First-principles data

When ordered S-for-N substitution (1 per 8 N sites) in AlN in P63mc, hexagonal (WZ structure, P3m1 Al8N7S cell, charge state q = 0, (10-10)[-12-10] shear loading, other σij = 0) is calculated with RPBE, the shear force per unit deformed area at 21% shear strain is 15.6 GPa, the shear force per unit deformed area at 22.6% shear strain is 15.7 GPa, the shear force per unit deformed area at 24.5% shear strain is 15.5 GPa and the shear force per unit deformed area at 28% shear strain is 14.1 GPa.